| formula | case | functional | remark | shortest bond from adsorbate As to surface La [Å] | largest change in As-H bond length on adsorption [Å] |
|---|---|---|---|---|---|
| AsH3 on OH-terminated hexagonal La2O3(0001) with 10.0 OH per square nanometre | molecular adsorbate, areal density 0.83 nm⁻² | r2SCAN+rVV10 | one of several forms of this termination; the surface is metastable, as it has a lower form; a bond of the surface opens | 3.46 | 0.007 |